Calculated properties

[r2SCAN meta-GGA] Li₃Dy₂TmSe₆ (C2/m, no. 12): conduction-band effective mass along a = 0.41 m₀, effective electron mass in the b direction = 0.41 m₀, effective mass of electrons along the ab-plane normal = 0.54 m₀
[r2SCAN+rVV10] TlSnBr3 (R3c): m_e* (∥ ab) = 0.78 m₀, electron effective mass m_e* along the c direction = 0.96 m₀
[r2SCAN+rVV10] CsTmZnS3 (Cmcm): conduction-band effective mass along a = 0.27 m₀, electron effective mass m_e* along the c direction = 1.4 m₀, effective electron mass in the b direction = 1.8 m₀
[r2SCAN+U] MgCoF₅ (C2/c, no. 15): electron effective mass at 13° from the a axis = 49 m₀
[r2SCAN meta-GGA] Mg₃NpN₄ (I4/mmm, no. 139): m_e* (∥ ab) = 1.6 m₀, electron effective mass m_e* along the c direction = 35 m₀
[r2SCAN+rVV10] Pb9TiO11 (P4): m_e* (∥ ab) = 0.46 m₀, electron effective mass m_e* along the c direction = 0.57 m₀
[r2SCAN+rVV10] NaSrSb (P6̄2m, no. 189): m_e* (∥ ab) = 0.84 m₀, electron effective mass m_e* along the c direction = 0.12 m₀
[r2SCAN+rVV10] CsKTl2Te2 (P-3m1): m_e* (∥ ab) = 0.36 m₀, electron effective mass m_e* along the c direction = 1.0 m₀